We ran DFT (LDA) on Tl2LiAlH6 [Fm-3m] (remark: without LO-TO splitting) and found that its highest zone-center phonon is 1476 cm-1.

When Ca2MgSbBi [Cmc21, #36] is calculated with GAM (remark: without LO-TO splitting), the highest zone-center phonon is 242 cm-1.

We ran DFT-PBEsol on UCu5 [F-43m, #216] (remark: without LO-TO splitting) and found that its highest zone-center phonon is 332 cm-1.

We ran DFT-PBEsol on Y2Mn3RuSi4 [P-4m2] (remark: without LO-TO splitting) and found that its highest zone-center phonon is 431 cm-1.

When FePdSe4 [P21/c] is calculated with PET-OMat-S (machine-learned potential) (remark: without LO-TO splitting), the highest zone-center phonon is 238 cm-1.

When La3RuAl [Fmmm] is calculated with PET-OMat-S (machine-learned potential) (remark: without LO-TO splitting), the highest zone-center phonon is 333 cm-1.

When Sr6Ga2O [Fm-3m] is calculated with DFT-PBEsol (remark: without LO-TO splitting), the highest zone-center phonon is 271 cm-1.

When PdZnIn4 [P4/mmm] is calculated with PET-OMat-S (machine-learned potential) (remark: without LO-TO splitting), the highest zone-center phonon is 153 cm-1.